Calculated properties

Formula  Space group  Case  Functional  Mean distance to the nearest neighbour [Å]  Mean distance from the Sc site to its 6 nearest neighbours [Å]
La4ScGa3O12  P-1  on the lattice of La4AlGa3O12  HSE  2.030  2.027